NMe3 adsorbed on bare Rh(111), molecular adsorption, coverage 1.01 nm⁻² by vdW-DF2 -> shortest interfacial N-Rh bond, adsorbate N to substrate Rh 2.36 Å